Computed values

Task: estimate the PET-MAD-S 1.6 (machine-learned potential) result for the (1 0 0) TiSnO4 surface [I-4m2] (3.9 Å film).
Answer: surface energy 0.8 J m-2

Q: What does PET-OMAD-S (machine-learned potential) give for the (1 1 0) YPbPSe surface [P4/mmm] (8.9 Å film)?
A: The surface energy is 0.4 J m-2.